{"compound": "amorphous SiO2 surface carrying 4.1 × 10¹⁴ OH/cm²", "system": "band of the symmetric C-H stretch of CH3 bonded to Si (2 modes per cell) at the reacting site after the step O-H* + SiMe3(NEt2) → O-SiMe2(NEt2)* + CH4, lateral cell size 1.5 nm²", "method": "DFT-PBEsol", "remark": "not checked against measurements; one small patch, and a learned potential made the glass; the product may have lower forms; rough, from few k-points", "in-plane infrared intensity I_x + I_y per cell [km/mol]": 7.4}
{"compound": "an O vacancy near the interface of amorphous La2O3 on amorphous SiO2", "system": "3.1 Å into the amorphous La2O3 from interface 1", "method": "hybrid DFT (HSE06)", "remark": "one site in one model; one charge is only metastable; the glass itself may hold the carrier; this method missed its lab check", "thermodynamic charge-state transition energy (-1/-2) measured from the valence band top of amorphous La2O3 [eV]": 4.78}
{"compound": "acid dissociation [Pd(C5H7O2)(H2O)2]⁺ ⇌ [Pd(C5H7O2)(OH)(H2O)] + H⁺ in water", "system": "ligand, in any protonation state: acetylacetonate", "method": "PBE0-D3(BJ)/SMD//B3LYP-D4 with no outer waters and a literature proton hydration energy", "remark": "the same calculation in ωB97M-V/SMD missed its lab check; the method's mean absolute error on like measurements is 4.1 log units; a structure keeps a stray imaginary mode", "−log K_a at 25 °C": 5.9}
{"compound": "monoclinic gallium(III) oxide", "system": "Ti replacing Ga, charge 0, spin 1/2, on the Ga site with 6 O at a mean 2.00 Å, about Cs symmetry, nucleus: Ti with 6 O at 1.96 to 2.14 Å, part of the defect and with the most spin", "method": "hybrid DFT (HSE06)", "remark": "transition-metal guests' couplings missed their lab check; the orbital term is left out, and may be large", "dipolar hyperfine constant T for ⁴⁷Ti (A∥ = a_iso + 2T) [MHz]": 17.4}
{"compound": "bare Co(0001)", "system": "band of the C-C stretch of CH bonded to two C (mixed with the bend of CH bonded to two C and Co; the highest in wavenumber of 4 such; 2 modes per cell) at the reacting site after the step aniline → NHPh* + H* (aniline dissociates at a bond to H), 0.8 nm² cell", "method": "DFT-PBEsol", "remark": "the product may have lower forms", "mean bond length ⟨r⟩ of the stretching bonds [Å]": 1.444}
{"compound": "silicon monovacancy near the interface of Al2O3 with the (001) face of silicon", "system": "8.6 Å into the Si from interface 2, the lower (001) face of Si against Al2O3, at a site bonded to 4 Si", "method": "TASK", "remark": "one site in one model; one charge is only metastable; a nearby site is lower; a lower state of another sort isn't counted; the same calculation in HSE06 missed its lab check", "thermodynamic charge-state transition energy (+2/+1) from the top of the silicon valence band [eV]": -0.58}
{"compound": "H-loss step CH3NCH2* → CH3NCH* + H* on the ScSi(010) slab (Sc/Si-terminated, bulk cell edges c < a < b)", "method": "optB88-vdW//rev-vdW-DF2", "remark": "the same calculation in rev-vdW-DF2 missed its lab check", "energy barrier for the surface reaction from the adsorbed initial state [eV]": 0.72, "transition-state energy referenced to the vapor-phase reactant [eV]": -1.09}
{"compound": "SiO2/Al0.25Ga0.75N system (polar Al0.25Ga0.75N orientations)", "system": "Ga dangling bond (backed by three N) with Si in place of the Ga (charge +2; 1.6 Å into the Al0.25Ga0.75N from the interface at the metal face (0001) of Al0.25Ga0.75N; nearest its centre are Si at 0.0 Å, N at 1.7 Å and N at 1.7 Å) in a stack", "method": "PBEsol on HSE06 geometries", "remark": "atoms' shifts narrowly missed their lab check; one small model of the interface", "initial-state N 1s BE with the defect minus that without it, for one atom 3.6 Å from the defect center [eV]": 0.68, "initial-state N 1s BE shift due to the defect for the atom with the lower of 2 distinct values 3.7 Å from its center [eV]": 0.73, "defect-induced N 1s core-level binding energy shift (initial-state approximation, single atom at 3.7 Å from the defect centre, higher-valued of 2 groups there) [eV]": 0.81}